When Cr3Fe3Sn2 (P-6m2) (-1% uniaxial strain along [0001]) is calculated with DFT (PBE), the atomic volume is 14 Å3/atom.

We ran GFN1-xTB (tight binding) on willemite-II Si₃N₄ (+3% biaxial strain in (001), no Poisson relaxation) and found that its E_strain is 26.59 meV atom⁻¹ and its mean in-plane stress σ∥ (positive = tensile) is 12.84 GPa.

When TaYBr₇Cl (#1) (biaxially strained by +1.2% in the (100) plane) is calculated with optB88-vdW (remark: doubtful), the CBM effective mass is 1.84 m0.

We ran HSE06 hybrid DFT on Al3PAs2 (I-4m2) and found that its theoretical VBM–CBM gap is 2.2 eV.

We ran r2SCAN meta-GGA on σ-Ta2Al (P42/mnm) (+1% uniaxial strain along [110]) and found that its near-Fermi-level density of states (DOS, window half-width ≈ 0.4 eV) is 0.574 states/eV per atom, its E_strain is 1.435 meV atom⁻¹ and its uniaxial stress (tension positive) is 2.743 GPa.

When L10 InMg (biaxially strained by -2% in the (110) plane) is calculated with AM05, the near-Fermi-level density of states (DOS, window half-width ≈ 0.2 eV) is 0.383 states/eV per atom, the ⟨vF⟩ is 13.11 10⁵ m/s and the mean in-plane stress σ∥ (positive = tensile) is -2.029 GPa.

We ran HSE06@PBE on Mg₃PAs (#25) (+3% biaxial strain in (001), no Poisson relaxation) and found that its theoretical lowest direct bandgap is 1.703 eV.

We ran DFT (PBE) on SnWO5 (Pm) (remark: doubtful: it includes the strain energy of another functional's geometry) and found that its E_form is -1.7 eV atom⁻¹.

When ZnCTe₂ (#160) (lattice parameters set to HgCTe₂ values) is calculated with rev-vdW-DF2, the near-Fermi-level density of states (DOS, window half-width ≈ 0.2 eV) is 0.455 states/eV per atom and the ⟨vF⟩ is 4.805 10⁵ m/s.

We ran PET-OMat-S (machine-learned potential) on CoNiSn2 (Pnnm) and found that its Hill-averaged shear modulus GH is 44.07 GPa and its isotropic Young's modulus in the Voigt–Reuss–Hill (VRH) scheme is 116.9 GPa.

We ran rev-vdW-DF2 on Sn₅CuO₆ (#99) (biaxially strained by -1.2% in the (001) plane) and found that its atomic volume is 17 Å3/atom.

We ran DFT-LDA on AuSb₂GaTe₅ (#164) (sheared by +1.5% between the [0001] and [11̄00] axes) and found that its near-Fermi-level density of states (DOS, window half-width ≈ 0.4 eV) is 0.484 states/eV per atom.

We ran DFT (PBEsol) on Zn₄Mn₃W (#123) and found that its density ρ is 9.491 g/cm³, its average nearest-neighbor distance is 2.558 angstrom, its cell length a is 6.198 angstrom, its unit-cell parameter c is 2.779 angstrom and its ⟨dNN⟩ (W site, 14-fold coordination) is 2.809 angstrom.

We ran PBE+D3 on Al₃AsSb₂ (#44) (remark: doubtful) and found that its CBM effective mass is 0.09 m0.

When V₆Na₃N₁₁ (#100) (-3% [100] uniaxial strain) is calculated with PET-OMat-S (machine-learned potential), the atomic volume is 14 Å3/atom.

When Nb₂TiCN₂ (#156) (uniaxial strain ∥ [112̄0]: +2.4%, transverse dimensions constant) is calculated with r2SCAN meta-GGA, the average nearest-neighbor distance is 2.178 angstrom, the shortest bond length from Nb to its first coordination sphere is 2.195 angstrom and the longest Nb–X distance (X = first-shell neighbor) is 2.258 angstrom.

When MoCrO6 (Pm) is calculated with PET-OMAD-S+D3(BJ) (machine-learned potential) (remark: without LO-TO splitting), the maximum zone-center phonon frequency (no LO-TO splitting) is 1043 cm-1.

When Co6ZrSnGe5 (P-6m2) is calculated with rev-vdW-DF2 (remark: doubtful: it includes the strain energy of another functional's geometry), the E_form is -0.3 eV atom⁻¹.

When SrMn2O4 (C2/c) (+1.5% uniaxial strain along [100], other dimensions held) is calculated with DFT (PBE), the theoretical VBM–CBM gap is 1.2 eV.

We ran r2SCAN+D3(BJ) on orthorhombic Cu₃Ba₂YO₇ (biaxially strained by +1% in the (001) plane) and found that its near-Fermi-level density of states (DOS, window half-width ≈ 0.4 eV) is 0.264 states/eV per atom.

We ran r2SCAN+rVV10 on AgAuB2C2 (P-3m1) and found that its near-Fermi-level density of states (DOS, window half-width ≈ 0.2 eV) is 0.210 states/eV per atom.

When Ge₂CO₂ (#119) (+1% biaxial strain in (001), no Poisson relaxation) is calculated with PBE0@PBE, the theoretical VBM–CBM gap is 3.4 eV.

When NbMoNi6 (P-6m2) is calculated with WC (remark: doubtful: it includes the strain energy of another functional's geometry), the E_form is -0.2 eV atom⁻¹.

We ran DFT (PBEsol) on NaZnAs (P4/nmm) and found that its E_form is -0.4 eV atom⁻¹.